Mo(110) (clean) vs. a-SiO2 (4.1 OH nm⁻²), initial uptake of bis(tert-butylimido)bis(dimethylamido)molybdenum after the inhibitor ethanol (100 Pa; a layer with a one-molecule gap in each cell wherever it stays), 10 Pa precursor partial pressure / transition-state theory on r2SCAN+rVV10 (no better than guessing on published processes) (remark: this method missed its lab check on sticking probabilities; first steps on ideal surfaces, not a film's selectivity; one patch of a glass that a learned potential made; the limits are for a further step that takes 1 s or no time; the slab has a lower form; this approach missed its lab check on selectivity; uptake on Mo(110) is rough; uptake on SiO2 may be too high) / lower limit of log_10[R_uptake(Mo(110))/R_uptake(SiO2)] at 350 °C -23.7 / upper limit of log10 of the uptake rate on Mo(110) over that on SiO2 at 350 °C -22.7